DFT results

Task: estimate the BEEF-vdW (VASP) result for oxygen on a monolayer of Pd on Au(111), after 10 L of O2 at 450 K.
Answer: ΔE_ads for the last O atoms to adsorb -1.19 eV and average adsorption energy per O atom -1.17 eV

Q: What does LDA (CP2K, on a learned potential's structure, mesh ang: 28, transmission mesh ang: 130) give for a Σ5(310) grain boundary in Cu with its tight atom taken out, in a 2-fold cell?
A: The area-specific resistance is 0.17 fΩ m².

Q: What does HSE06 (VASP, on a learned potential's structure, mesh: 2) give for the silicon migration pathway O–Si(IV)–O at the interface between (110) silicon and SiO2 (model A, around site 27, 143° and 151° Si–O–Si angles)?
A: The energy difference for the hop (final minus initial) is -1.30 eV.

Task: estimate the HSE06 result for the Li jump (charge state +1) along the O-Si⁴⁺-O unit at site 30, with Si-O-Si bond angles of 153° and 157°, in model B of the SiO2/Si(001) interface.
Answer: ΔEf referenced to the atom in the Si crystal and the host at the same charge q -2.53 eV, energy difference for the hop (final minus initial) -0.150 eV and migration energy 0.29 eV